compound & symmetry & system & functional & remark & result \\
\hline
In2O3 (space group Ia-3) with 6.25% of the In atoms replaced by Ge (1.9×10²¹ cm⁻³) & - & neutral dopant in a periodic supercell, site coordinated by 6 O, undoped r2SCAN lattice parameters, site symmetry -3, without SOC & TASK on r²SCAN geometries & not checked against measurements; another form is close in energy, and other methods may prefer it & band velocity at the Fermi surface normalized to the undoped band's (corrected for the dopant array's band folding) 1; unfolded spectral weight at the Fermi level 95 %; Ge character of the band at the Fermi surface 4.2 %; projected weight of the undoped band on the atom to be replaced, at the Fermi surface 3.4 % \\
the gas-phase ion-pair formation e⁻ + SiCl2I2 → SiClI2⁺ + Cl⁻ + e⁻ & - & - & r²SCAN-D4//ωB97X-D3(BJ) & not checked against measurements & thermodynamic threshold energy at 0 K 8.19 eV \\
CuAu-type NaBi & - & crystal structure from r2SCAN & LAK + Boltzmann transport with a constant mean free path & the same calculation in r2SCAN missed its lab check; without dispersion, so weakly bound layers or chains may lie too far apart; the lattice has imaginary phonons at 295 K in one or more functionals; a component's sign depends on the scattering that is assumed; so anisotropic that a polycrystal's value can lie far from the mean & ordinary R_H at 295 K (H ∥ a, low-field limit, negative if electron-like) 2.45 ×10⁻¹⁰ m³/C; ordinary part of the weak-field Hall coefficient at 295 K for H//c (R_H < 0 if electron-like) 0.098 ×10⁻¹⁰ m³/C; orientationally averaged weak-field ordinary Hall coefficient at 295 K 1.66 ×10⁻¹⁰ m³/C \\
aqueous reaction of water with the SiGe model cluster Ge(OH)3-SiH3 that breaks the Ge–Si bond & - & microsolvated by 3 additional waters, in pure water, associative channel & PBE0-D3(BJ)/SMD//B3LYP-D4 & this method missed its lab check; the change with temperature is unreliable; ωB97M-V's barriers for Ge and SiGe are far above those from measured etch rates & base-10 logarithm of the per-bond Eyring rate (s⁻¹) in neat water at 80 °C -12.6; base-10 logarithm of the per-bond Eyring rate (s⁻¹) in neat water at 160 °C -9.5 \\
disordered RuO2 layer on Ru(0001), with 3.8 OH per nm² (a model of ruthenium's native oxide) & - & reaction O-[C3H9Si]* + Hf(NMe2)4 → O-Hf(NMe2)3* + [C3H9Si]NMe2 (Hf(NMe2)4 = tetrakis(dimethylamido)hafnium) at a full inhibitor layer of (dimethylamino)trimethylsilane (bound by SiMe3(NMe2) + H* → SiC3H9* + C2H7N; 2.5 per nm²), 1.57 nm² cell & optB88-vdW//r²SCAN+rVV10 & not checked against measurements; a structure isn't fully relaxed; from a constrained structure, not a true saddle; its electronic state is in doubt; one patch of a glass that a learned potential made; the true top may be higher & E_TS relative to the separated reactants 1.51 eV; activation energy from the adsorbed state 2.43 eV \\
Ti3Rh2In3 & No. 189 & crystal structure from r2SCAN & r²SCAN + SOC & - & G/A (ballistic) across (0001) 0.376 ×10¹⁵ S/m²; G/A (ballistic) across (10-10) 0.191 ×10¹⁵ S/m²; G/A (ballistic) across (11-20) 0.187 ×10¹⁵ S/m²; G/A (ballistic) across (10-11) 0.351 ×10¹⁵ S/m² \\
amorphous InGaZnO4 & - & Zn atom (neighbours O at 1.89, 1.95 and 1.99 Å; H at 1.75 Å; nearest metal Ga at 2.97 Å; 1.75 Å from the defect) at an O vacancy holding one H (charge +1; as H on metal; the missing O was bonded to 1 In and 2 Zn; nearest metals Zn at 2.0 Å, In at 2.1 Å, Zn at 2.3 Å, Ga at 2.8 Å and Ga at 3.0 Å) & r²SCAN ΔSCF & not checked against measurements; a learned potential made the glass; without the cell's charged background, about 0.2 eV higher per unit of positive charge & Zn 2p core-level shift (CLS) from the mean Zn binding energy in the pristine film 0.22 eV \\
interstitial Sr in a-SiN:H with 20 at.% H & - & net charge +2, Fermi energy at midgap, cell average over ground-state sites & r²SCAN+rVV10 on r²SCAN geometries & not checked against measurements; the glass is a bond-switching model; the guest binds to a flaw of the glass in some cells & incorporation energy with respect to bulk Sr -1.96 eV; solution energy relative to an isolated Sr atom -3.94 eV \\